First-principles data

crystal; case; theory; remark; result
WSe2 (monolayer); one impact of a neutral 5 eV O atom, at normal incidence, lateral offsets 0.51 Å from Se at the top and 1.48 Å from W 1.7 Å down from the top, surface at 0 K; r2SCAN molecular dynamics; "not checked against measurements; one trajectory, not a mean"; final number of broken substrate bonds 0.00
indium zinc oxide (amorphous, 5 In per 1 Zn); "O atom (bonded to 2 In and 1 Zn; to 3 In and 1 Zn without the defect; 3.50 Å from the defect) at an O vacancy holding one H (charge +1; as H on metal; the missing O was bonded to 4 In; nearest metals In at 2.0 Å, In at 2.4 Å, In at 2.5 Å, In at 2.7 Å and Zn at 3.1 Å)"; LAK on r2SCAN geometries; "such values missed their lab check; a learned potential made the glass; the sign means little, as η is near 1"; C_Q(¹⁷O) 3.47 MHz